Simulation summary

- Ir2Os2BaB4 in P-4, tetragonal: r2SCAN volume 13.3 Å³ per atom
- Be18CuBSe16S4 in P-42m, tetragonal: HSE06 volume 16.4 Å³ per atom
- Ca2NaN in P-3m1, trigonal: r2SCAN+rVV10 volume 26.6 Å³ per atom
- Ti9Mg7N16 in P-42m, tetragonal: r2SCAN volume 9.6 Å³ per atom
- Mg3BeS4 in I-42m: r2SCAN volume 20.4 Å³ per atom
- AlZnOsTa in F-43m, cubic: HSE06 volume 14.9 Å³ per atom
- LiMgPdSn-type AlCoMnV: r2SCAN volume 11.5 Å³ per atom
- HgCdS2 in P-4m2: r2SCAN+rVV10 volume 25.3 Å³ per atom
- Zn2CuNi2Ca in Cmmm, orthorhombic: r2SCAN volume 14.9 Å³ per atom
- AlRhFeTi in P4/nmm, tetragonal: r2SCAN volume 12.9 Å³ per atom
- Sn2BiO6 in P4_2/mnm, tetragonal: r2SCAN+rVV10 volume 13.1 Å³ per atom
- Al4PtPd in P4/mmm, tetragonal: r2SCAN volume 17.1 Å³ per atom